Calculated properties

formula & space group & system & functional & remark & result \\
\hline
TiNb2N & P4/nmm & - & r²SCAN & - & magnetization M 0.00 μB/atom \\
φ-In2Ag & #140 & - & r²SCAN & - & ΔEf -0.05 eV atom⁻¹ \\
Ca3GeN3 & R-3 & - & HSE06 & - & calculated electronic band gap 1.25 eV \\
InRb3Sb2 & #72 & - & HSE06 & - & calculated electronic band gap 1.22 eV \\
BiO2 & C2/c & (110) surface & r2SCAN+rVV10 & may be polar & E_surf 1.28 J/m² \\
Cu16Zn8SnGe7S32 & P-42m & (110) surface & r²SCAN & may be polar & E_surf 0.58 J/m² \\
Al22Mg7O40 & #8 & - & r²SCAN & - & volume 9.4 A^3/atom \\
Bi2Sc4O (001) surface & #139 & - & r2SCAN+rVV10 & - & E_surf 0.69 J/m² \\
GaTb3S2 (131) surface & #12 & - & r²SCAN & - & E_vac − EF 3.36 eV \\
AlGe2Bi & #122 & - & r2SCAN+rVV10 & - & equilibrium crystal shape (ECS) elongation 1; flatness of the Wulff construction 1.02; relative area of the most exposed facet family in the Wulff construction 39 %; mean specific surface energy of the Wulff polyhedron 0.758 J/m²; formation energy of a 5 nm nanoparticle 0.296 eV atom⁻¹; sphericity of the Wulff shape 0.95 \\
m = 4 monophosphate tungsten bronze W2O8P & - & - & r²SCAN & - & mass density 5.71 g cm⁻³; formation energy with respect to competing phases -3 meV atom⁻¹; cohesive energy Ec 6.17 eV atom⁻¹; DOS at the Fermi level 0.22 per eV per atom \\
NiCa2C & #187 & - & r²SCAN & - & volume 17.9 A^3/atom \\
PtPrSi & #109 & - & r²SCAN & - & mass density 9.30 g cm⁻³; formation energy with respect to competing phases -60 meV atom⁻¹; DOS at the Fermi level 0.67 per eV per atom \\
In5MnLu6O18 & #8 & - & r2SCANh & the magnetic order is undecided & largest atomic magnetic moment 3.28 μ_B; Js 0.12 T; energy gain of the FM state over the most stable alternative spin configuration 0.0 meV per magnetic atom \\
Ca3NdMn4O12 & Pm & - & r²SCAN & - & equilibrium crystal shape (ECS) elongation 1.06; flatness of the Wulff construction 1.007; mean specific surface energy of the Wulff polyhedron 1.38 J/m²; formation energy of a 5 nm nanoparticle -2.608 eV atom⁻¹; sphericity of the Wulff shape 0.95 \\
MgSiAsP & Cc & (20-1) surface & r²SCAN & - & E_surf 0.82 J/m² \\
Mo3InTe3 (12-30) surface & #176 & - & r2SCAN+rVV10 & - & E_surf 0.29 J/m² \\
Ti(CO3)2 (titanium(IV) carbonate) & #147 & - & HSE06 & - & calculated Eg^dir 4.28 eV \\
6H-Ta2Ba4O9 & #176 & - & HSE06 & - & calculated Eg^dir 5.64 eV \\
Ti8CN7 & #225 & dilute-limit Ga incorporation & r²SCAN & - & dilute heat of solution of Ga 2.08 eV; Ga dissolution enthalpy under solute-saturated conditions 2.08 eV; Ga-induced volume change per dopant atom 0.4 Å^3 \\
Sc3Se4 (201) surface & #65 & - & RPBE & - & DFT-RPBE CO adsorption energy -0.50 eV \\
Sn5Y12S28 (011) surface & #1 & - & r2SCAN+rVV10 & - & E_surf 0.70 J/m² \\
NbHf2Ge2 (310) surface & #127 & - & r2SCAN+rVV10 & - & E_vac − EF 4.23 eV \\
beta-LiAsSe2 & - & - & r2SCAN+rVV10 & - & mass density 4.53 g cm⁻³; formation energy with respect to competing phases -24 meV atom⁻¹; cohesive energy Ec 3.16 eV atom⁻¹ \\